DFT results

| Compound | Symmetry | Case | Method | Remark | Result |
|---|---|---|---|---|---|
| Br-terminated Si(100)-(2×1) (one Br per dimer atom) | - | recoil ejection of Br from the surface, kick along the outward normal to the Br atom, which has 1 Br-Si bond to the surface and is outermost, 1.18 nm² cell at 0 K, one trajectory after a recoil of 4.879 eV | r2SCAN molecular dynamics | - | maximum force opposing ejection of the Br atom 2.36 eV/Å; displacement of Br along the outward surface normal at the maximum restoring force 0.62 angstrom; polar emission angle as the Br comes clear of the surface 19 °; in-plane kinetic energy of Br on leaving the surface 0.06 eV; kinetic energy E<sub>k</sub> of the slab as the bromine atom comes free of the surface 0.68 eV; largest substrate-atom displacement u<sub>max</sub> at the instant the emitted Br gets clear 0.34 angstrom |
| gaseous NbO2Br | - | name: bromodioxoniobium | binary-encounter-Bethe (BEB) theory on Hartree-Fock orbitals with an ωB97M-V threshold | not checked against measurements; Hartree-Fock's electronic state may differ from DFT's | σ<sub>ion</sub> (total, electron impact, 100 eV) 9.96 Å²; σ<sub>ion</sub> (total, electron impact, 200 eV) 8.17 Å²; σ<sub>ion</sub> (total, electron impact, 500 eV) 4.93 Å²; σ<sub>ion</sub> (total, electron impact, 1000 eV) 3.03 Å² |
| cluster of 3 Ir atoms on W(110) precovered with 0.5 ML of O at threefold sites in a (2×1) pattern | - | lowest form found, including any reaction with the surface | r2SCAN+rVV10 | this method missed its lab check; may include a change of the surface itself; it reacts with the surface, and a lower structure may well be missing | E<sub>b</sub>/n relative to isolated adatoms (positive = attractive) 0.67 eV; ΔE per atom relative to bulk metal 0.70 eV; mean adsorption energy per atom relative to free atoms (positive = exothermic) 6.88 eV |
| gas-phase reaction WOCl4 + H2O → WOCl3(OH) + HCl | - | - | r2SCAN-D4//PBE0-D3(BJ) | not checked against measurements; the barrier from the reactants' complex may be much higher | apparent enthalpy barrier of the single step at 298 K, relative to infinitely separated reactants 7.5 kJ mol⁻¹ |
| 4H-SiC (P63mc) with Te on 6.25% of the C sites (3.0×10²¹ cm⁻³) | - | periodic array of neutral dopants, site beside 4 Si (hexagonal), at the undoped r2SCAN lattice, site symmetry 3m, no spin-orbit coupling | r²SCAN | not checked against measurements; another form is close in energy, and other methods may prefer it; the valence band edge is ill-defined | ΔE on doping of the lowest split VBM level -0.433 eV; spectral weight carried by the lowest component of the split valence band maximum 57 %; energy shift upon doping of the second-lowest component of the split valence band maximum 1.086 eV; spectral weight of the second-lowest sublevel of the split valence band edge 34 % |
| an N vacancy near the interface of Si4O5N2 on Si(001) | - | 1.9 Å into the amorphous Si4O5N2 from interface 2, at a site bonded to 3 Si | HISS | one site in one model; the defect moves or rebonds away from this site; a lower state of another sort isn't counted; the same calculation in HSE06 missed its lab check | effective Hubbard correlation energy U of the defect at charge 0 -0.36 eV |
| a-In–Ga–Zn–O with cation ratio In:Ga:Zn = 1:2:1 | - | Ga atom (bonded to 5 O at 1.82 to 2.18 Å), defect-free, quenched sample 2 | HSE06 on r2SCAN geometries | such values missed their lab check; a learned potential made the glass | gallium-71 quadrupolar coupling C_Q -31.3 MHz |
| bare non-crystalline InGaZnO<sub>4</sub> | - | C atom (bonded to H, O and 2 C) of intact adsorbed iPrOH, coverage 0.86 per nm² | PBEsol ΔSCF on r2SCAN+rVV10 geometries | not checked against measurements; one small patch, and a learned potential made the glass | core-level C 1s binding-energy shift (relative to C bonded to H, O and 2 C in gaseous iPrOH) 0.23 eV |
| reaction Rh(CH2CHCCH2)(Cp)* → Rh(Cp)* + CH2CHCCH2* on Rh(111) | - | - | r2SCAN+rVV10//rev-vdW-DF2 | this method puts whole depositions too far uphill; the slab's lower magnetic state isn't used | reaction energy for separately adsorbed reactants and products -0.02 eV |
| aqueous-phase [Ta(CH<sub>4</sub>N<sub>2</sub>O)(OH)<sub>5</sub>] | - | octahedral, singlet, ligand bound by 1 carbonyl O; ligand, in any protonation state: urea | B3LYP-D4/C-PCM with 12 explicit outer waters | - | mean bond length from Ta to the ligand's carbonyl O 2.221 Å; d<sub>avg</sub>(Ta–OH) 1.972 angstrom; number of hydrogen bonds accepted from the solute by outer-shell water molecules 5; number of H-bonds accepted from outer-shell waters 5 |
| solid Ti(C5H4SiMe3)(C7H7) (C5H4SiMe3 has SMILES C[Si](C)(C)c1cc[cH-]c1, C7H7 has SMILES C1=CC=C[CH-]C=C1) | - | molecular crystal, space group P21/c, 4 formula units per primitive cell, hypothetical packing copied from the Zr analogue | r2SCAN-D4//rev-vdW-DF2 | the same calculation in rev-vdW-DF2 missed its lab check on differences between like compounds; melting and decomposition are ignored; this method overstates metal-organics' vapor pressures, on average over tenfold | log₁₀[p<sub>vap</sub>(25 °C)/Pa] 0.2; log₁₀[p<sub>vap</sub>(75 °C)/Pa] 2.5; log₁₀[p<sub>vap</sub>(125 °C)/Pa] 4.2; log₁₀[p<sub>vap</sub>(175 °C)/Pa] 5.6; sublimation temperature at 1 Torr vapor pressure 339 K |
| the gas-phase ion-pair formation e⁻ + WO2(NH2)2 → WO2(NH2)⁺ + NH2⁻ + e⁻ | - | - | r2SCAN-D4//ωB97X-D3(BJ) | not checked against measurements | 0 K thermochemical threshold energy 12.30 eV |
| quartz (silica) | P3<sub>2</sub>21, trigonal | complex formed by Hf at the Si position and an O self-interstitial (Hf<sub>Si</sub>–O<sub>i</sub>), charge -2 | r²SCAN | such values missed their lab check; the frozen core may make Si's shifts 10 to 20% too large | initial-state Si 2p BE shift vs. pristine bulk (one atom, 1.7 Å from defect center) -2.17 eV; initial-state Si 2p BE shift vs. pristine bulk (one atom, 2.3 Å from defect center) -2.02 eV; initial-state Si 2p BE shift vs. pristine bulk (one atom, 3.1 Å from defect center) -2.49 eV |
| Ti vacancy in a stack of amorphous HfO2 between Ti3AlC(001) electrodes | - | in the electrode's outer plane at interface 1, at a site bonded to 4 Al + 1 C + 1 O, 7.2×10¹³ per cm² | HSE | one site in one model; includes a wider rearrangement of the stack; run without spin; a hybrid's energy for a metal is a doubtful reference; not checked against measurements | formation energy at the electrode's Fermi level (against hcp Ti) 2.76 eV |
| Ir(MeCp)(chd) adsorbed on Ir(111) precovered with 5.6 CO per nm² | - | 1.61 nm² cell, chd: 1,3-cyclohexadiene | rev-vdW-DF2 | this method missed its lab check on clean surfaces; includes a transfer of charge that depends on the cell, and is probably overstated | ΔE<sub>ads</sub> (negative for stable adsorption) -0.95 eV |
| InPtLi<sub>2</sub> | F-43m, cubic | - | r²SCAN | not checked against measurements | percentage Li s character of the projected density of states at the Fermi level 6 %; Li p-orbital share of the PDOS at E<sub>F</sub> 4 %; percentage Pt s character of the projected density of states at the Fermi level 4 %; Pt p-orbital share of the PDOS at E<sub>F</sub> 4 %; Pt d-orbital share of the PDOS at E<sub>F</sub> 22 %; percentage In s character of the projected density of states at the Fermi level 5 % |
| HfF<sub>4</sub>(100) | - | reaction HfI3* + F* → Hf vacancy + HfFI3(g) at a top Hf atom (originally bonded to 6 F), 1.52 nm² cell | rev-vdW-DF2//r2SCAN+rVV10 | not checked against measurements | desorption energy (E<sub>des</sub>) of the etch product 1.77 eV |
| Si-rich hydrogenated amorphous silicon nitride (a-SiN:H, 13 at.% H, Si<sub>52</sub>N<sub>56</sub>H<sub>16</sub> supercell) | - | reaction Si-N + HF → Si-F + H-N of one molecule with one Si-N bond, at one 1.75 Å bond picked as typical, with the attacked Si bonded to 4 N, and the leaving N to 3 Si at angles of 118° and 127° to the bond | PBE0-D3(BJ) on r2SCAN+rVV10 geometries | the glass is a bond-switching model | calculated Γ-point band gap of the cell before the molecule is introduced 4.08 eV; calculated band gap E<sub>g</sub> of the simulation cell (Γ point, pre-reactive complex) 4.05 eV |
| interstitial hydrogen close to the interface of m-HfO<sub>2</sub>(001) with amorphous SiO<sub>2</sub> | - | 3.2 Å into the amorphous SiO2 from interface 2, bonded to 1 O at charge +1, bonded to 1 Si at charge -1 | HSE | one site in one model; a metastable level; its depth differs with its charge; this method missed its lab check; includes rebonding | vertical -1→0 transition level above the VBM of monoclinic HfO<sub>2</sub> 0.69 eV; ionic relaxation energy in charge state 0 after a vertical transition from charge state -1 2.70 eV; 1D configuration coordinate offset ΔQ, charge states 0/-1 9.7 amu^½ Å |
| dissociation of adsorbed SiH<sub>3</sub>N(CH<sub>3</sub>)<sub>2</sub> into adsorbed N(CH<sub>3</sub>)<sub>2</sub> and SiH<sub>3</sub> on Si-terminated ZrSi<sub>2</sub>(021) (lattice parameters c < a < b) | - | - | RPBE//rev-vdW-DF2 | the path may rise further; only an estimate, as no saddle converged; the reactant is unbound in this method, so this means little | transition-state energy relative to the adsorbed reactant 0.17 eV |
| bare Pt(111) | - | reaction MoCl5 → MoCl4* + Cl*, 1.07 nm² cell | optB88-vdW//r2SCAN+rVV10 | not checked against measurements; its electronic state is in doubt | ΔE, separated reactants → adsorbed products -2.50 eV |
| C-doped Σ17(530)[001] symmetric tilt grain boundary in bcc Mo | - | interstitial, 1.15 solute atoms per nm² | PBEsol + Landauer transport | the same calculation in r2SCAN missed its lab check on pure metals' clean boundaries; may not be converged | ΔRA relative to the clean boundary -0.055 fΩ m²; area-specific resistance 0.756 fΩ m²; average probability of electron reflection 48.3 %; Landauer conductance per unit area 0.6389 ×10¹⁵ S/m² |
| gaseous ZnCl2(SMe2)⁺ | - | doublet, in loosely held pieces, cation of: dichloro(dimethyl sulfide)zinc | ωB97X-D3(BJ) | - | shortest zinc–chlorine distance 2.060 angstrom; internuclear separation R(Zn–S) 4.327 angstrom |
| defective SrTiO<sub>3</sub> in the perovskite structure with 1 O vacancy and 2 Ti-site In per 4 f.u. | - | lowest arrangement found, stress-free, space group Cm, pseudocubic axes a ≤ b ≤ c | LDA | the same calculation in r2SCAN+rVV10 missed its lab check; omits the quantum motion that keeps real SrTiO3 non-polar | frequency of the soft mode polarized along a 46 cm-1; b-axis soft-mode frequency 177 cm-1; wavenumber of the soft transverse optical phonon polarised along c 64 cm-1; soft-mode fraction of the ionic dielectric constant along a 0.38; soft-mode fraction of the ionic dielectric constant along b 0.14; proportion of the ionic dielectric response along c arising from the soft phonon 0.20 |
| gas-phase dissociation GeMe2I2 → GeMeI2 + CH3 | - | - | PBE0-D3(BJ)//ωB97X-D3(BJ) | not checked against measurements | ΔE<sub>diss</sub>(0 K) 3.08 eV |
| aqueous-phase [Cu(C<sub>5</sub>H<sub>7</sub>O<sub>2</sub>)(OH)(H<sub>2</sub>O)<sub>2</sub>] | - | square pyramidal, doublet, ligand bound by 2 carbonyl O; ligand, in any protonation state: acetylacetonate | ωB97M-V/SMD//B3LYP-D4 with no outer waters | - | lowest Wiberg bond order from Cu to the ligand's carbonyl O 0.21; highest Wiberg bond order from Cu to the ligand's carbonyl O 0.22; WBO(Cu–OH) 0.30; smallest WBI between Cu and a coordinated water molecule 0.05; max Wiberg BO for Cu–aqua bonds 0.14 |
| amorphous Ga-Zn oxide (Ga:Zn = 2:1) | - | O atom (bonded to 2 Ga and 1 Zn at 1.83 to 2.02 Å), defect-free, quenched sample 1 | HSE06 on r2SCAN geometries | such values missed their lab check; a learned potential made the glass | ¹⁷O quadrupole coupling constant (C_Q) 6.34 MHz |
| amorphous Al2O3 on amorphous InGaZn4O7 | - | Zn atom (bonded to 1 H at 1.80 Å and 3 O at 1.90 to 2.15 Å; bonded to the added H; 0.1 Å into the amorphous InGaZn4O7 from the interface) at an O vacancy with added 2 H (charge +2; 0.1 Å into the amorphous Al2O3 from the interface) in a stack | PBEsol ΔSCF on HSE06 geometries | atoms' shifts narrowly missed their lab check; one small model of the interface; includes a wider rearrangement of the stack; atoms move off their sites | Zn 2p CLS vs. the same atom with the defect absent 0.68 eV; initial-state component of the Zn 2p CLS vs. the same atom in the defect-free cell 1.03 eV; final-state term of ΔE<sub>B</sub>(Zn 2p) relative to the same atom in the defect-free model -0.35 eV |
| conversion of adsorbed CH<sub>3</sub>N(CH<sub>2</sub>)CHC(CH<sub>2</sub>)O and adsorbed oxygen into adsorbed CH<sub>2</sub>N(CH<sub>2</sub>)CHC(CH<sub>2</sub>)O and adsorbed OH on Cu(111) | - | - | optB88-vdW//rev-vdW-DF2 | the same calculation in rev-vdW-DF2 missed its lab check | barrier height from the separately adsorbed reactants 0.58 eV |
| gaseous ZnHBr | - | name: bromohydridozinc | B2GP-PLYP-D3(BJ)//ωB97X-D3(BJ) | not checked against measurements | vertical ionization energy 10.65 eV; adiabatic IE 10.47 eV; EA_ad 0.32 eV; vertical detachment energy (VDE) of the anion 1.40 eV |
| CHCHCHCH adsorbed on N/Ti-terminated TiN(100) | - | - | rev-vdW-DF2 | - | shortest adsorbate-to-substrate C–Ti bond distance 2.12 angstrom; longest C–H bond in the adsorbed species 1.11 angstrom; d<sub>max</sub>(C-C) within the adsorbate 1.45 angstrom |
| Si-doped Nb(110) (one substitutional dopant, site 2.2 Å below the surface) | - | - | BEEF-vdW on rescaled rev-vdW-DF2 geometries | the same calculation in rev-vdW-DF2 missed its lab check on pure metals | Si-for-Nb substitution energy vs. solid silicon and niobium -0.71 eV; segregation energy E<sub>seg</sub> with respect to the same type of site at a depth of 4.6 Å (negative if this site is favoured) 0.34 eV |